As measured, MgO (periclase, Fm-3m) has a bulk modulus of 162.8 GPa (298 K, adiabatic, Voigt-Reuss-Hill average). Calculations on MgO [P63/mmc] with DFT (r2SCAN) yield a bulk modulus K of 165 GPa.